crystal	symmetry	case	theory	remark	result
fluorine substituting for oxygen in amorphous InGaZnO$_4$	-	at an O site originally bonded to Ga at 1.85 Å, Ga at 1.86 Å, Zn at 2.11 Å, Fermi level at the conduction band minimum, against ½F2 and ½O2	r²SCAN	a learned potential made the glass; not checked against measurements; one site in one model	formation energy of the defect in the +1 charge state -1.23 eV
hydroxylated β-Ga$_2$O$_3$(010) (5.8 terminal OH/nm², 5.8 bridging OH/nm²)	-	band of the O-H stretch of hydrogen-bonded OH bonded to Ga (2 modes per cell), 1.4 nm² cell	r2SCAN+rVV10	such values missed their lab check in r2SCAN+rVV10; noisy force constants	intensity-weighted band center in the harmonic approximation 3555 cm^-1; harmonic band position after H → D exchange 2588 cm^-1
α-cristobalite SiO$_2$(101) slab with single (Q3) silanols at a coverage of 4.9 nm⁻²	-	N atom (in C16H41N4Nb; bonded to H, 2 C and Nb; donating an H bond to O; N-C 1.48 to 1.50 Å, N-Nb 2.29 Å) of reacted Nb(NtBu)(NEt2)3 (turned into C16H41N4Nb (with H2 from the slab, on O)), coverage 0.61 per nm²	r2SCAN ΔSCF on r2SCAN+rVV10 geometries	its lab check passed, but had no case like this; other products may be lower	nitrogen 1s ionisation energy referred to the adsorbate-free surface's vacuum level after calibration against a single measured line 404.75 eV
amorphous WO3 with 4.1 OH per nm² (a model of tungsten's native oxide)	-	reaction MoO2(acac)2 → MoO2(acac)* + acac* (MoO2(acac)2 = bis(acetylacetonato)dioxomolybdenum), 1.46 nm² cell	optB88-vdW//r2SCAN+rVV10	not checked against measurements; one patch of a glass that a learned potential made	ΔE, separated reactants → adsorbed products -2.19 eV
clean GaSb (110)	-	reaction Si (adatom) + Ga (top layer) → Si (top layer) + Ga (adatom) (an adatom's exchange into the top layer), 1.58 nm² cell	rev-vdW-DF2//r2SCAN+rVV10	not checked against measurements	activation energy from an intermediate 0.69 eV; reverse activation energy 1.32 eV
ZrCl4 adsorbed on Si-terminated ZrSi2(021) (axes c < a < b)	-	-	detailed balance with unit sticking on rev-vdW-DF2	this method missed its lab check on binding energies	log10 of the rate constant for desorption in s⁻¹ at 200 °C 0.9; log10 of the rate constant for desorption in s⁻¹ at 300 °C 3.8; log10 of the rate constant for desorption in s⁻¹ at 400 °C 5.8
gas-phase reaction Si(OMe)4 + NH3 → Si(NH2)(OMe)3 + MeOH	-	-	r2SCAN-D4//PBE0-D3(BJ)	not checked against measurements	ΔH(298 K) of reaction 50.4 kJ/mol
In$_2$O$_3$ in the amorphous state	-	In atom (bonded to 5 O at 2.05 to 2.22 Å), defect-free, quenched sample 2	LAK on r2SCAN geometries	such values missed their lab check, which had only other elements; a learned potential made the glass	¹¹⁵In nuclear quadrupole coupling constant (C_Q) 339 MHz
HfF$_4$(100) with one added HfF$_4$ unit	-	reaction HfCl4* → HfCl4(g) at the added Hf atom (originally bonded to 6 F), 1.52 nm² cell	rev-vdW-DF2//r2SCAN+rVV10	not checked against measurements; a state may be metastable	desorption energy of the etching product 1.08 eV
isolated slab with 4 metal-atom layers built from bulk ferroelectric Pca21 ZrO$_2$ in the (100) orientation	-	polar axis c, in-plane lattice relaxed, with areas as cut, bare	r2SCAN+rVV10	this method missed its lab check	relative change in interlayer spacing from the bulk value for cation layers 1 and 2 (layer 1 at the face with the higher vacuum level) -4.2 %; relative change in interlayer spacing from the bulk value for cation layers 2 and 3 (layer 1 at the face with the higher vacuum level) 1.8 %; relative change in interlayer spacing from the bulk value for cation layers 3 and 4 (layer 1 at the face with the higher vacuum level) -1.4 %
gas-phase oxidative-addition pathway from NiCl$_2$ + H$_2$O to NiH(OH)Cl$_2$	-	-	ωB97M-V//ωB97X-D3(BJ)	this method missed its lab check on activation energies	ΔH‡(298 K) relative to separated reactants on the triplet surface 311.0 kJ/mol
AlN	P63mc	Sb on Al's site at the inversion domain boundary of the type IDB* on (10-10), charge 0	r²SCAN	-	QTAIM charge of Sb in the site adjacent to the fault plane 1.54 e; nearest-neighbor distance of Sb on the site nearest the fault plane 2.143 Å; Bader charge of Sb far from the fault 1.49 e; distance between Sb and its closest neighboring atom, far from the fault 2.08 Å; relaxation volume far from the fault 12.1 Å3
ordered Hf$_{0.5}$Zr$_{0.5}$O$_2$	Pc	W incorporated on the Hf sublattice, net spin 2 μB at charge -2 and 1 μB at charge -3	HISS + one-dimensional multiphonon theory with HSE06 coupling	one charge is never the lowest (negative U); such values missed their lab check badly, and real capture can be far faster	direct multiphonon electron capture cross-section at 300 K, charge state -2 2e-20 cm²
amorphous Al$_2$O$_3$ surface at a coverage of 7.2 OH per nm²	-	surface O atom (bonded to H and 2 Al, and to Hf of the adsorbate; donating an H bond to O; 1.4 Å below the adsorbate-free surface's top heavy atom) beside intact adsorbed HfCl4, coverage 0.90 per nm²	PBEsol ΔSCF on r2SCAN+rVV10 geometries	its lab check passed, but had no case like this; one small patch, and a learned potential made the glass; the surface is metastable, as it has a lower form; a bond of the surface opens	oxygen 1s ionisation energy referred to the adsorbate-free surface's vacuum level after calibration against a single measured line 537.35 eV; O 1s chemical shift referenced to the substrate's own O 1s line 1.30 eV
bare Ru(0001)	-	surface Ru atom (bonded to 9 Ru, and to Si of the adsorbate; 0.1 Å above the adsorbate-free surface's top heavy atom; one of 2 alike) beside the adsorbed product of the step SiMe3* → SiMe2* + Me* (earlier: SiMe3(NMe2) dissociates at its bond to NMe2), coverage 0.99 per nm²	r2SCAN on r2SCAN+rVV10 geometries	the product may have lower forms	ground-state QTAIM charge of Ru -0.26 e; Bader charge on Ru in the core-hole state, including the charge of the hole -0.52 e
Co-doped Pbcn Hf$_{0.5}$Zr$_{0.5}$O$_2$ (3.12 cat.% Co) with compensating O vacancies on 1.56% of O sites	-	stress-free, one quasi-random Zr16Hf15CoO63 cell	HSE06 on r2SCAN+rVV10 geometries	not checked against measurements	energy referenced to the polar Pca21 structure 56.8 meV per formula unit
near-interface H interstitial in nitrided SiO$_2$/4H-SiC on the polar faces	-	1.5 Å into the amorphous SiO2 from interface 1, the Si face, (0001), of 4H-SiC against nitrided SiO2, bonded to 1 C at charge +2, bonded to 1 C at charge -1	HSE06	one site in one model	total spin magnetic moment (q = +2) 1 μB; H–C bond length, the shortest bond of the H atom, in charge state +2 1.086 Å; Q(H) from IAO analysis, charge state +2 0.21 e; Hirshfeld spin on the main spin-bearing atom, C, q = +2 0.68 μB
Nb	Im-3m	Co on Nb's site next to a vacancy of Nb, in the lowest form on its migration path	RPBE	-	local magnetic moment on the solute atom 0.0 μB; defect-induced magnetic moment change ΔM 0.0 μB
Ir3Ge7-type Mo$_3$Sb$_7$	-	r2SCAN structure	LAK	-	ρ₀λ product (constant mean free path approximation) 22.4 ×10⁻¹⁶ Ω m²
clean GaN(000-1)-(2×2) surface with Ga adatoms	-	reaction N2H4(g) → NH2* + NH2* (dissociative adsorption; NH2 goes to the N rest atom and NH2 to the Ga adatom) at an adatom and the nearest rest atom (bare Ga and bare N), 1.05 nm² cell	r2SCAN+rVV10	-	R(N-N) in the transition-state geometry, new bond 2.23 Å; d(N–Ga) at the TS (bond formed) 1.92 Å; TS bond length of the N–N bond that is cleaved 2.06 Å; lower bound on the magnitude of the imaginary frequency at the transition state 496 cm^-1
HfCl$_4$ adsorbate on the clean (110) face of rutile-structured SnO$_2$	-	coverage 0.78 per nm², reacted: split into HfCl3 (on O and Sn) and Cl (on Sn), 1 Hf-Cl bond opened	HSE06-D3//r2SCAN+rVV10	not checked against measurements; depends on the slab's thickness; other products may be lower	reaction energy for chemisorption from the gas, with reaction at the surface (negative = exothermic) -4.44 eV
isolated neutral Na–Kr atom pair	-	lowest electronic state found	scalar-relativistic r2SCAN	-	E(HOMO) at a distance of 0.2 Å -4.63 eV; E(HOMO) at a distance of 0.25 Å -4.09 eV; E(HOMO) at a distance of 0.3 Å -2.99 eV; E(HOMO) at a distance of 0.35 Å -3.91 eV; E(HOMO) at a distance of 0.4 Å -3.32 eV; E(HOMO) at a distance of 0.45 Å -2.96 eV
an isolated pair of neutral La and Bi atoms	-	lowest electronic state found, classical scattering by the repulsive part of the potential, La striking Bi at rest, by laboratory energy	scalar-relativistic r2SCAN	not checked against measurements	S$_n$ at 166 eV 534 eV Å²; S$_n$ at 499 eV 1010 eV Å²; S$_n$ at 1665 eV 1910 eV Å²; S$_n$ at 4994 eV 3190 eV Å²
amorphous HfSiO4	-	one Ar atom, at one cell's bottleneck, in a ring of 2 Hf, 6 Si and 8 O atoms, centred 1.48 Å from the nearest atom of the undisturbed glass, closest contact Ar to O 2.48 Å	r2SCAN on r2SCAN+rVV10 geometries	not checked against measurements; a learned potential made the glass; bonds of the glass change	activation energy for permeation, from the gas phase to the top of the easiest path through the glass 1.64 eV; migration barrier from the lowest-energy site to the highest saddle point on the most favorable path through the glass 1.74 eV
Sn_i in amorphous Cu$_{50}$Ta$_{50}$	-	relaxed from the largest voids, mean over sites	RPBE on r2SCAN geometries	not checked against measurements; a learned potential made the glass; other atoms move most in some hops	dissolution energy at the saddle point of the lowest-barrier hop, relative to bulk Sn 1.72 eV
Br_Si defect in the topmost plane of the Si-terminated (111) surface of CoSi$_2$	-	Br relaxes off the site	RPBE on rescaled rev-vdW-DF2 geometries	the same calculation in rev-vdW-DF2 missed its lab check on pure metals; the thin clean slab is slightly more stable with its upper planes slid	incorporation energy of Br in place of Si (Br supplied by gaseous HBr minus ½ H$_2$, displaced atom going to crystalline Si) 0.22 eV; impurity segregation energy, E(this site) − E(same site type 6.1 Å deep) -3.49 eV
Ru at the Σ5 (001) twist GB in bcc Mo	-	one solute atom per 0.99 nm²	PBEsol	the same calculation in r2SCAN missed its lab check	solute segregation energy to the lowest-energy site from a substitutional site in bulk Mo (negative if bound) -1.09 eV
gaseous Ir(acac)(C4H6)	-	C4H6: butadiene, acac: acetylacetonato	ωB97M-V//PBE0-D3(BJ)	-	spin multiplicity of the ground state 1
gas-phase EI fragmentation Mo(NH$_3$) + e⁻ → [NH$_3$]⁺ + Mo + 2e⁻	-	-	ωB97M-V//ωB97X-D3(BJ)	not checked against measurements; a ground state's spin is unsure	thermodynamic threshold (T = 0 K) 10.32 eV
diamond cubic Si	-	Ga-Cu pair (Ga$_{Si}$–Cu$_{i}$), in its lowest form at each charge	HSE06	-	lowest eigenvalue of the elastic dipole tensor in charge state 0 (positive for lattice expansion) 5.0 eV; intermediate principal elastic dipole component, charge 0 (sign convention: positive = expansive) 5.0 eV; P$_1$ in the 0 charge state (elastic dipole principal values ordered P$_1$ ≥ P$_2$ ≥ P$_3$, positive for dilatation of the crystal) 6.2 eV
Co_i in amorphous TiO$_2$	-	charge +2, mean over cells	r²SCAN	a learned potential made the glass; a saddle is unconfirmed	Bader charge on the cobalt (Co) atom at the migration transition state 1.32 e; total spin moment at the transition state (TS) of the hop 3 μB; minimum Co–neighbour separation at the saddle point of the migration path 1.85 Å; host strain energy at the saddle point of the hop 2.29 eV
Ce substituting for Hf at the 180° domain wall on (010) in ferroelectric orthorhombic (Pca2_1) HfO$_2$	-	with the tetragonal pattern reversed and the polar layers in register, which is locally Pbca, charge 0, defect at (0, 0, 0) of the non-polar parent's cell, one defect per 53 Å² of wall, wall moving with oxygen crossing the cation plane	LDA on r2SCAN+rVV10 geometries	not checked against measurements	energy barrier for the DW to step through the point defect, easy direction of motion 0.878 eV; harder-direction activation barrier for a domain-wall step across the defect 0.932 eV; overall energy barrier for the domain wall to pass the defect, easier direction 0.926 eV; maximum cumulative energy rise as the domain wall passes the defect, harder direction 0.940 eV; pristine-wall migration barrier for the same area of wall 0.840 eV